Simulation summary

With rev-vdW-DF2, we obtain for Si-terminated C54-TiSi2(111) with one Ti atom 1.8 Å below the surface replaced by Sc (axes a < b < c) (remark: the clean surface is partly reconstructed) a Sc z-coordinate relative to the top atoms of the clean slab (positive towards vacuum) of -1.59 Å, a Sc offset from the lattice site of 0.17 Å, a distance from the scandium atom to its nearest silicon neighbor of 2.67 Å, a distance from the scandium atom to its nearest titanium neighbor of 3.09 Å, a Sc Bader charge of 1.32 e and a largest shift in a host atom's position of 0.15 Å. Calculations on the reaction Ge-Se + HF → Ge-F + H-Se of one molecule with one Ge-Se bond in amorphous GeSe2 (at one 2.4 Å bond picked for a low product, with the attacked Ge bonded to 4 Se, and the leaving Se to 2 Ge at an angle of 79° to the bond, at the transition state) with r2SCAN+rVV10 (remark: a learned potential made the glass; the highest of 2 saddles) yield an imag. freq. (rest of host fixed) of 884 cm⁻¹, a Ge(attacked)–Se(leaving) distance of 2.52 Å, a Ge(attacked)–F(molecule) distance of 2.13 Å, a F(molecule)–H(transferred) distance of 1.43 Å and a distance between the leaving Se and the transferred H of 1.60 Å. Calculations on Zn on Y's site in cubic Y2O3 [Ia-3] (charge -2, spin 1/2, on the Y site with 6 O at a mean 2.28 Å, about C1 symmetry, nucleus: Zn with 3 O at 2.00 to 2.07 Å, part of the defect and with the most spin) with PBEsol on HSE06 geometries (remark: this charge is never the stable one; the isotropic part lacks core polarization) yield an isotropic hyperfine coupling constant of ⁶⁷Zn of 315 MHz and an axial component (A∥ − A_iso)/2 of the ⁶⁷Zn hyperfine tensor of 10.4 MHz. With binary-encounter-Bethe (BEB) theory on G0W0 levels//ωB97X-D3(BJ), we obtain for gaseous TeH(NHtBu) (name: (tert-butylamido)hydridotellurium) (remark: not checked against measurements) an electron-impact total ionization cross section (TICS) at 70 eV of 20.2 Å², an electron-impact total ionization cross section (TICS) at 100 eV of 19.2 Å², an electron-impact total ionization cross section (TICS) at 200 eV of 14.8 Å², an electron-impact total ionization cross section (TICS) at 500 eV of 8.45 Å² and an electron-impact total ionization cross section (TICS) at 1000 eV of 5.07 Å².